First-principles data

With PBEsol, we obtain for tetragonal B4SbAs2P (P-42m) a formation energy of 0.0 eV/atom. With PBE, we obtain for tetragonal ordered Ga0.8Al0.2As (I-4m2) a formation energy of -0.4 eV/atom.